Formula & Space group & System & Functional & Remark & Result \\
\hline
4L-WS$_{2}$ (AbA/CaC/AcA/CaC) & - & site letters run upward through the stack, cations lowercase and anions uppercase & r2SCAN+rVV10 & not checked against measurements & CBM weight on layer 1 from the bottom 8 %; CBM weight on layer 2 from the bottom 33 %; CBM weight on layer 3 from the bottom 42 %; CBM weight on layer 4 from the bottom 18 % \\
α-Ga$_{2}$O$_{3}$ & - & P-on-Ga substitution (PGa), defect charge q = 0, orientation-averaged & r2SCAN + T-matrix and Boltzmann transport & this method missed its lab check & lattice thermal conductivity κ$_{L}$ (300 K, 1e17 defects/cm³) 16.3 W/(m K); phononic thermal conductivity at 300 K with 1 × 10¹⁸ defects per cubic centimeter 16.3 W/(m K); κ$_{ph}$ (T = 300 K, n$_{def}$ = 1 × 10¹⁹ cm⁻³) 16.1 W/(m K); phononic thermal conductivity at 300 K with 1 × 10²⁰ defects per cubic centimeter 14.2 W/(m K); phonon thermal conductivity at 300 K and a defect density of 1 × 10²¹ cm⁻³ 8.78 W/(m K) \\
amorphous Al$_{2}$O$_{3}$ film on a monolayer of MoS$_{2}$ & - & O atom (bonded to 1 H at 0.96 Å and 2 Al at 1.82 to 1.88 Å; 0.5 Å from the defect's centre; 1.9 Å into the amorphous Al2O3 from the interface) at an O dangling bond (backed by two Al) with added H (charge 0; 1.7 Å into the amorphous Al2O3 from the interface) in a stack & PBEsol ΔSCF on HSE06+D3(BJ) geometries & atoms' shifts narrowly missed their lab check; one small model of the interface; includes a wider rearrangement of the stack & O 1s XPS peak shift toward higher binding energy from the average position inside the amorphous Al$_{2}$O$_{3}$ before the defect is introduced 1.61 eV; O 1s ΔBE (initial-state part, ref. mean BE inside a-Al$_{2}$O$_{3}$ without the defect) 1.09 eV; final-state contribution to the O 1s core-level shift relative to the mean line inside defect-free amorphous Al$_{2}$O$_{3}$ 0.52 eV \\
reaction Fe(O$_{2}$CH)(g) → Fe(g) + O$_{2}$CH(g) & - & - & B2GP-PLYP-D3(BJ)//ωB97X-D3(BJ) & not checked against measurements; a ground state's spin is unsure & bond dissociation energy (BDE) at 0 K 3.82 eV \\
gaseous Fe(CO)4 & - & - & ωB97M-V//PBE0-D3(BJ) & a ground state's spin is unsure & spin multiplicity 2S+1 of the electronic ground state 3 \\
methylated amorphous SiO$_{2}$ with 2.8 Si-CH$_{3}$/nm² and 1.4 OH/nm² (model of SiOCH) & - & dicarbonyl(cyclopentadienyl)(ethyl)ruthenium adsorbed, 1.45 nm² of surface per supercell & r2SCAN+rVV10 & one patch of a glass that a learned potential made; the slab may have a lower form & d$_{min}$(O_molecule–H_surface) 1.98 Å; net Bader charge of the adsorbed molecule 0.00 e \\
gas-phase dissociative ionization e⁻ + GeH3Et → GeH2Et + H⁺ + 2 e⁻ & - & - & ωB97M-V//ωB97X-D3(BJ) & not checked against measurements & thermochemical reaction threshold ΔE(0 K) 17.02 eV \\
a-Si$_{3}$N$_{4}$ surface model with 4.3 NH$_{2}$ sites and 4.3 NH sites per nm² & - & etch step (*N)3SiF + H2O(g) → (*N)2SiF(OH) + *NH (H2O breaking the Si-N back bond), Si site with initial bond lengths Si-F 1.61 Å and Si-N 1.74, 1.74, 1.75 Å, breaking the 1.74 Å bond, 1.16 nm² cell & r2SCAN+rVV10 & not checked against measurements; its edge-sharing tetrahedra may be unusually reactive; one patch of a glass that a learned potential made; one site of one small amorphous model; the surface is metastable, as it has a lower form & energy of reaction (infinitely separated reactants to product) -0.78 eV \\
elementary step cyclo[C(CC)CHCHCHCHCH]* → cyclo[C(CC)CCHCHCHCH]* + H* on the Mo(111) surface & - & - & r2SCAN+rVV10//rev-vdW-DF2 & the same calculation in rev-vdW-DF2 missed its lab check & forward barrier E$_{a}$,fwd, referenced to the adsorbed reactant 0.69 eV \\
Ta & Im-3m & interstitial Co & DFT (r2SCAN) & - & q$_{Bader}$(Co) -1.32 e; local magnetic moment on Co 0.0 Bohr magnetons; trace of the relaxation volume tensor 16.3 Å3; minimum Co-Ta distance 2.19 Å \\
diamond (C) & - & substitutional Cl atom (ClC), defect charge +1, concentration 1e20 cm⁻³, carrier-phonon scattering not included & r2SCAN + T-matrix and Boltzmann transport & this method missed its lab check on dopants that give free carriers & thermal conductivity (lattice part, 200 K) 894 W/(m K); thermal conductivity (lattice part, 400 K) 397 W/(m K); thermal conductivity (lattice part, 600 K) 345 W/(m K) \\
MgAl$_{2}$O$_{4}$ spinel & - & N-on-O substitution (NO) & hybrid DFT (HSE06) & - & distance between N and its nearest neighbor Mg in the +1 charge state 2.01 Å; displacement of N from the lattice site in charge state +1 0.25 Å; distance between N and its nearest neighbor Al in the 0 charge state 1.94 Å; displacement of N from the lattice site in charge state 0 0.01 Å \\
hexagonal AlN & P6$_{3}$mc & struck Al lattice atom, wurtzite structure, bonded to 4 N, 192-atom cell at 0 K, kicked along [0.78 0.11 -0.89 -1], 52° from pointing at a bonded neighbour, on a line that passes 1.0 Å from the Al atom 4.2 Å ahead, one trajectory after a recoil of 42.8 eV & r2SCAN molecular dynamics & - & ΔE$_{pot}$ at 3.22 fs (relative to the pristine crystal) 2.87 eV; ΔE$_{pot}$ at 5.17 fs (relative to the pristine crystal) 5.79 eV; ΔE$_{pot}$ at 7.2 fs (relative to the pristine crystal) 8.09 eV; ΔE$_{pot}$ at 10.77 fs (relative to the pristine crystal) 11.37 eV; ΔE$_{pot}$ at 16.22 fs (relative to the pristine crystal) 14.14 eV; ΔE$_{pot}$ at 24.41 fs (relative to the pristine crystal) 24.38 eV \\
Ru(0001)-(2×2) with 0.25 ML of O in hcp sites & - & B atom (bonded to 4 H and B, and to Ru of the surface) of intact adsorbed B2H6, areal coverage of 0.99 per square nanometer & PBEsol ΔSCF on r2SCAN+rVV10 geometries & not checked against measurements; at best metastable, as a reacted form is lower & B 1s core-level shift (CLS) referenced to B with 4 H and one B as neighbors in the free B$_{2}$H$_{6}$ molecule, with the surface's pre-adsorption work function added -1.81 eV \\
YNiB4 & I4/mmm & r2SCAN structure & HSE06 + Boltzmann transport with a constant mean free path & the same calculation in r2SCAN missed its lab check; a component's sign depends on the scattering that is assumed & low-field Hall coefficient R$_{0}$ for H ∥ a at T = 295 K -1.38 ×10⁻¹⁰ m³/C; low-field ordinary Hall coeff. (295 K, B ∥ c, n-type negative) -11.8 ×10⁻¹⁰ m³/C; 295 K ordinary Hall coeff. (low field, avg. over directions, − for electrons, + for holes) -4.85 ×10⁻¹⁰ m³/C \\
surface reaction AlH(CH$_{3}$)$_{2}$(ads) + TaCl$_{5}$(ads) → AlH(CH$_{3}$)$_{2}$Cl(ads) + TaCl$_{4}$(ads) on Al-terminated Al$_{3}$Ta(110) & - & - & harmonic transition-state theory on rev-vdW-DF2 & this method missed its lab check on barriers & common logarithm of the rate constant of the forward reaction in s⁻¹ per site, at 200 °C and unit coverages 7.2; common logarithm of the rate constant of the forward reaction in s⁻¹ per site, at 300 °C and unit coverages 8.1; common logarithm of the rate constant of the forward reaction in s⁻¹ per site, at 400 °C and unit coverages 8.7 \\
entrance-channel complex of the protolysis IrF$_{6}$(g) + (CH$_{3}$)$_{3}$CNH$_{2}$(g) → Ir((CH$_{3}$)$_{3}$CNH)F$_{5}$(g) + HF(g) & - & quartet state & PBE0-D3(BJ)//ωB97X-D3(BJ) & not checked against measurements; strong spin-orbit coupling is left out & 298 K enthalpy referenced to the isolated reactants -98.3 kJ/mol \\
In-Ga-Zn oxide (amorphous, 4:2:3 metal atomic ratio) & - & O atom (bonded to 1 In and 3 Zn; to 2 In and 1 Zn without the defect; 2.61 Å from the defect) at interstitial H (charge -1; as H on metal; nearest metals In at 1.7 Å, In at 2.1 Å, Zn at 2.9 Å, Ga at 3.0 Å and In at 3.1 Å) & DFT (r2SCAN) & such values missed their lab check; a learned potential made the glass; usually not the lowest form at this charge; the sign means little, as η is near 1 & ¹⁷O QCC (C_Q) 3.85 MHz; EFG asymmetry parameter η 0.95 \\
gaseous ZrOBr2 & - & name: dibromooxozirconium & ωB97X-D3(BJ) & - & zero-point energy 0.117 eV \\
wurtzite GaN with Lu on 8.33% of the cation sites & - & (0001) film at +2% biaxial strain, one quasi-random Ga44Lu4N48 cell & r2SCAN+rVV10 & not checked against measurements & square of the thickness-mode electromechanical coupling factor k$_{t}$ 5.8 % \\
amorphous InGaZnO4 (cooled at 3 K/ps) & - & O atom (bonded to 2 In and 2 Ga at 1.81 to 2.29 Å), defect-free, quenched sample 8 & DFT (r2SCAN) & such values missed their lab check; a learned potential made the glass & ¹⁷O QCC (C_Q) -2.12 MHz; EFG asymmetry parameter η 0.87 \\
wurtzite GaN with Ca on 16.7% of the cation sites and Ta on 8.33% of the cation sites & - & stress-free, one quasi-random Ga36Ca8Ta4N48 cell, uniform polarization reversal through the layered hexagonal structure & DFT (r2SCAN) & not checked against measurements & switching barrier E$_{b}$ 332.4 meV per formula unit; energy of the switched state referenced to the as-built state, dopants staying on the same sites 16.1 meV per formula unit; spontaneous polarisation along c, taken as half the switched charge 122.5 μC/cm² \\
orthorhombic ZrSi$_{2}$ & Cmcm & Al-on-Si substitution (AlSi), Si 4c site with nearest-neighbor Si at 2.60 Å & r2SCAN + defect scattering theory & not checked against measurements & average residual resistivity per at.% over crystal directions, dilute limit 4.16 μΩ cm per at.%; a-axis residual resistivity per atomic percent in the dilute limit 2.36 μΩ cm per at.%; specific residual resistivity along the b axis (dilute limit) 8.59 μΩ cm per at.%; Δρ$_{0}$,c per at.% in the dilute limit 1.53 μΩ cm per at.% \\
4H-SiC & - & Y-on-C substitution (YC), 4H lattice with 1·10²⁰ cm⁻³ Y_C(k) centers, off-site geometry, +2 charge state, 1 unpaired electron each, ignoring phonon scattering by electrons and holes, average over x, y and z & HSE06 (partly with r2SCAN force constants) + T-matrix and Boltzmann transport & the same calculation in r2SCAN missed its lab check on dopants that give free carriers; leaves out scattering by the defect's spin or reorientation; from a small supercell, whose images affect the defect strongly & κ$_{lat}$ at 300 K with the defects modeled as pure mass disorder 188 W/(m K) \\